r²SCAN predicts that a N_{i} center in SrAl3 [P63/mmc] (remark: sensitive to the k-mesh) has a binding energy for single-N insertion of 1.57 eV.

r²SCAN predicts that a N_{i} center in La2Zr3RuSn2 [P4/mmm] has a binding energy for single-N insertion of 3.77 eV, a ΔV on adding one N atom of -1.3 Å^3 and a change in total magnetic moment of the cell on adding one N atom of 5.23 Bohr magnetons.

r²SCAN predicts that a N_{i} center in Ti3Si2 [P63mc] has a binding energy for single-N insertion of 3.82 eV, a ΔV on adding one N atom of -2.2 Å^3 and a change in total magnetic moment of the cell on adding one N atom of 0.02 Bohr magnetons.

r²SCAN gives a N_{i} center in Ti15Ga5Sn4 [I4/mcm] a binding energy for single-N insertion of 2.03 eV, a ΔV on adding one N atom of 8.6 Å^3 and a change in total magnetic moment of the cell on adding one N atom of 4.19 Bohr magnetons.

r²SCAN predicts that interstitial N in Sm2ScSi2 [P4/mbm] (remark: 4f moments left out) has a binding energy for single-N insertion of 3.77 eV, a ΔV on adding one N atom of 1.4 Å^3 and a change in total magnetic moment of the cell on adding one N atom of -0.68 Bohr magnetons.

r²SCAN predicts that a N_{i} center in Ca5Ga2 [C2/c] (remark: in a cell of 14 atoms) has a binding energy for single-N insertion of 2.11 eV and a ΔV on adding one N atom of -14.2 Å^3.

r²SCAN predicts that a N_{i} center in ordered Ba0.75Ca0.25Al2 [Pmma] has a binding energy for single-N insertion of 1.85 eV, a ΔV on adding one N atom of 10.9 Å^3 and a change in total magnetic moment of the cell on adding one N atom of 0.00 Bohr magnetons.

r²SCAN predicts that a N_{i} center in Zr6RuSn2 [P-62m] has a binding energy for single-N insertion of 2.30 eV, a ΔV on adding one N atom of 8.0 Å^3 and a change in total magnetic moment of the cell on adding one N atom of 0.00 Bohr magnetons.

r²SCAN gives interstitial N in Y5PdGe2 [Cmcm] a binding energy for single-N insertion of 3.52 eV, a ΔV on adding one N atom of -7.4 Å^3 and a change in total magnetic moment of the cell on adding one N atom of 0.00 Bohr magnetons.

r²SCAN gives a N_{i} center in Sc6Pd7Al16 [Fm-3m] a binding energy for single-N insertion of 4.58 eV, a ΔV on adding one N atom of -4.1 Å^3 and a change in total magnetic moment of the cell on adding one N atom of -6.64 Bohr magnetons.

r²SCAN predicts that a N_{i} center in Zr3Si2 [P4/mbm] has a binding energy for single-N insertion of 2.79 eV, a ΔV on adding one N atom of 3.0 Å^3 and a change in total magnetic moment of the cell on adding one N atom of 0.00 Bohr magnetons.

r²SCAN predicts that interstitial N in Th3Co [Pnma] (remark: in a cell of 16 atoms) has a binding energy for single-N insertion of 3.11 eV and a ΔV on adding one N atom of 5.7 Å^3.

r²SCAN gives a N_{i} center in Ti10Ga4Sn3 [Pmma] a binding energy for single-N insertion of 4.08 eV, a ΔV on adding one N atom of -1.8 Å^3 and a change in total magnetic moment of the cell on adding one N atom of 0.10 Bohr magnetons.

r²SCAN gives interstitial N in Ta2Ni21B6 [Fm-3m] a binding energy for single-N insertion of -1.28 eV, a ΔV on adding one N atom of 8.8 Å^3 and a change in total magnetic moment of the cell on adding one N atom of 0.00 Bohr magnetons.

r²SCAN gives interstitial N in Pr5Si4 [P6/mmm] (remark: 4f moments left out) a binding energy for single-N insertion of 2.52 eV, a ΔV on adding one N atom of 1.7 Å^3 and a change in total magnetic moment of the cell on adding one N atom of -2.07 Bohr magnetons.

GGA-PBEsol gives a N_{i} center in Y2ScSi2 [P4/mbm] a binding energy for single-N insertion of 3.51 eV, a ΔV on adding one N atom of 1.3 Å^3 and a change in total magnetic moment of the cell on adding one N atom of 0.00 Bohr magnetons.